Computed values

LaThSe4Cl4 [No. 5]
functional: rVV10
bulk elastic modulus: 24 GPa

MoRuIrO6 [No. 156], biaxial ε_∥ = -0.5%, (0001) plane
functional: PBEsol+DMFT
highest long-lived on-site d-electron moment in the paramagnetic (PM) phase: 1.820 μ_B
largest instantaneous d-electron local moment: 2.162 μ_B

BaRu2AsP [No. 107]
functional: PBEsol
bulk elastic modulus: 92 GPa

L12 TiPt3 [No. 221]
functional: HISS+SOC
remark: without LO-TO splitting
highest phonon wavenumber at q = 0 (without LO–TO splitting): 180 cm-1

HfMo2O8 [P-3m1], -2.4% biaxial strain in the (0001) plane
functional: vdW-DF2
mean atomic volume: 17.2 Å³/atom

HfTiSi2O8 [No. 119]
functional: r2SCAN
highest phonon frequency at q = 0 for the cell used in the calculation: 1070 cm-1
ΔE_mix vs. I41/amd HfSiO4 and I41/amd TiSiO4: 15.53 meV per atom

CaPdTe [No. 216]
functional: PET-OMat-S (machine-learned potential)
bulk elastic modulus: 60 GPa

MgNiCuZn [F-43m], at 2.5 GPa
functional: PBEsol
remark: without LO-TO splitting
highest phonon wavenumber at q = 0 (without LO–TO splitting): 324 cm-1

GaSe [Fm-3m]
functional: LDA
remark: without LO-TO splitting
highest phonon wavenumber at q = 0 (without LO–TO splitting): 105 cm-1
experiment: GaSe (ε, P-6m2): highest zone-centre phonon 307.8 cm⁻¹ (298 K, A1' mode, Raman)

CsO3Br [No. 160]
functional: LAK
calculated lowest direct bandgap: 4.856 eV

magnesium orthosilicate [No. 36]
functional: r2SCAN
total (electronic + ionic) dielectric constant: 15.0
experiment: Mg2SiO4 (forsterite, Pnma): static permittivity 6.4 (293 K)

CaZr2Ag2 [I4/mmm]
functional: HISS
mean atomic volume: 24.7 Å³/atom